Computed values

Cs2PtC6N6 in #162 by GGA-PBEsol → calculated energy gap 5.79 eV
Ti-Ta-Mo-Rh compound Ti2TaMoRh2 in #99 by HSE06 → calculated energy gap 0.00 eV
Ba3Pd2P4 (barium palladium phosphide) in #12 by PET-OMat-S (machine-learned potential) → B_0 63 GPa
Ta-Mn-Ir compound TaMnIr2 in #47, +1.5% biaxial strain in the (001) plane by LDA (remark: not the ground state) → density of states within about 0.4 eV of the Fermi energy 0.901 states/eV per atom, largest on-site spin moment 1.900 μB
Nb2TiTa2C5 in R3m, at 4 GPa by r²SCAN → cell volume per atom 10.9 A^3/atom
HfS3 (hafnium trisulfide) in #11, +0.5% uniaxial strain along [010] by HSE06+D3 → cell volume per atom 20.6 A^3/atom
CrMnAs2 in Pmn21, -0.5% biaxial strain in the (100) plane by HSE06 (remark: doubtful: it relaxed to a cell whose proportions differ from the given one's by over 8%) → net spin moment 1.75 Bohr magnetons per atom
SnBiSe3 (tin bismuth selenide) in #148 by r²SCANh → calculated min. direct gap 0.806 eV
Zr2VGe6 (zirconium vanadium germanide) in #21 by WC → density of states within about 0.2 eV of the Fermi energy 0.388 states/eV per atom
Fe3SnSe2 (iron tin selenide) in #194, on the lattice of Fe3SnTe2 by rVV10 → density of states within about 0.4 eV of the Fermi energy 0.851 states/eV per atom, near-E_F spin polarization -27.77 %, largest on-site spin moment 2.732 μB, magnetocrystalline anisotropy per atom (positive favours an easy axis over an easy plane) -0.068 meV atom⁻¹, magnetocrystalline anisotropy energy per unit volume (positive values favor an easy axis) -0.500 MJ/m³, orbital moment m_orb of the most strongly magnetic element 0.074 μB
reidite (zirconium orthosilicate) in #88, -0.75% biaxial strain in the (110) plane by GGA-PBEsol (remark: doubtful) → harmonic average of the effective mass of holes over crystal directions 1.486 m_e
Mn-Al-Au compound Mn2AlAu in #123, on the lattice of Mn2AlZn by PBEsol+DMFT → calculated energy gap 0.00 eV
CdCoF5 (cadmium cobalt fluoride) in #71, spins alternating (110) planes by HSE06 → calculated energy gap 3.98 eV
Ti4PtSe10 (titanium platinum selenide) in #164 by HSE06+D3(BJ) (remark: doubtful) → calculated min. direct gap 0.730 eV
Pt4PdNi in Cmmm by SOGGA → density of states within about 0.2 eV of the Fermi energy 1.307 states/eV per atom, near-E_F spin polarization -16.56 %, largest on-site spin moment 0.818 μB
SiC (silicon carbide) in #156 by GGA-PBEsol → isotropic shear modulus μ (Hill approximation) 165.7 GPa, E_Hill 393.7 GPa, C11 482.4 GPa, C12 102.4 GPa, C13 48.91 GPa [lab value: SiC (6H, P63mc): Young's modulus 450 GPa (approximate value); SiC (phase not stated): shear modulus 187 GPa (ceramic)]
Au-Pd-In compound AuPd4In in #65 by HSEsol → density of states within about 0.2 eV of the Fermi energy 0.238 states/eV per atom, isotropic shear modulus μ (Hill approximation) 49.42 GPa, E_Hill 135.5 GPa, Poisson's ratio (Hill) 0.371, isotropic aggregate V_P 4.290 km/s, polycrystalline transverse sound velocity 1.942 km/s
Pb2HfNbO6 in P4/mmm, P4/mmm order with 67% unlike pairs by r²SCAN → density ρ 9.436 g cm⁻³, average nearest-neighbour interatomic distance 2.202 Å
Sc-Co-Rh-Sn compound Sc2CoRh3Sn2 in #69, +1.5% uniaxial strain along [100] by HSE06 → density of states within about 0.2 eV of the Fermi energy 0.381 states/eV per atom
MgCd4O5 (magnesium cadmium oxide) in #87, +2% uniaxial strain along [100], other dimensions held by GGA-PBEsol (remark: doubtful: two programs disagree under PBEsol) → E(ε) − E(0) 2.848 meV atom⁻¹
MgSn3N4 (magnesium tin nitride) in #221 by HSE06 → density of states within about 0.2 eV of the Fermi energy 0.173 states/eV per atom, isotropic shear modulus μ (Hill approximation) 94.98 GPa, E_Hill 241.0 GPa, C11 278.6 GPa, C12 121.0 GPa, C44 107.6 GPa
V-Nb-Mo-Mn compound VNbMoMn in #131 by GGA-PBEsol → density of states within about 0.2 eV of the Fermi energy 0.673 states/eV per atom
Mo-Fe-Ni compound MoFe2Ni5 in #139 by GGA-PBEsol (remark: doubtful) → polycrystalline transverse sound velocity 3.308 km/s, Debye temperature from elastic wave velocities 492.9 K
Ga7N2P2As3 in R3m by HSE06 → calculated energy gap 0.00 eV